Formula; Symmetry; Method; Formation energy [eV/atom]; measured
YTe; P63/mmc; PBE; -1.34; -
alpha-WB; I41/amd; r2SCAN; -0.38; formation enthalpy -71.1 kJ/mol (tetragonal, 298 K)
Bi7Se9Br3; P3; r2SCAN+rVV10; -0.47; -
KRa2Nb3O10; Cmc21; HSE06; -2.80; -